First-principles data

- CrRh₂ in #63, (001) surface, 10.5 Å film: DFT-HSE06 calculated band gap Eg 0.00 eV
- MnP-type ZrTe in Pnma: DFT-PBEsol calculated band gap Eg 0.00 eV
- Ge₂AlTaO₆ in #146, sheet, 2 layers: LDA (VWN) calculated band gap Eg 2.33 eV
- CoNi₂ in #71, (001) surface, 3.7 Å film: DFT-r2SCAN calculated band gap Eg 0.00 eV
- RhAuCu₂ in #123, (110) surface, 3.9 Å film: DFT-PBEsol calculated band gap Eg 0.00 eV
- Zr₂TiSi₂ in #127, (100) surface, 10.2 Å film: HISS calculated band gap Eg 0.00 eV
- Ba₂PbBr₃I₃ in #189: DD-RSH-CAM calculated band gap Eg 4.28 eV
- Pb₂SeO₄F₂ in #15: DFT (LDA) calculated band gap Eg 2.52 eV
- La2Co2B3C in P1: DFT-HSE06 calculated band gap Eg 0.00 eV
- MgTaN₂ in #141, (101) surface, 3.8 Å film: HSEsol+SOC calculated band gap Eg 0.83 eV
- Ca₃AuIn₃Ge₂ in #189, (101̄0) surface, 6.3 Å film: DFT-HSE06 calculated band gap Eg 0.00 eV
- Pd6Ag5Bi in Cmmm, (010) surface, 12.5 Å film: optB88-vdW calculated band gap Eg 0.00 eV
- Ni₂InTe in #57, (010) surface, 10.2 Å film: HSE12 calculated band gap Eg 0.00 eV
- ScZr₂Fe in #62, (100) surface, 9.4 Å film: DFT-HSE06 calculated band gap Eg 0.00 eV
- Ti2TaMo3, (110) film, about 9 Å thick, with W for the outermost Ti: DFT-HSE06 calculated band gap Eg 0.00 eV
- CuZnAs in #216, (110) surface, 8.1 Å film: r2SCAN+rVV10 calculated band gap Eg 0.00 eV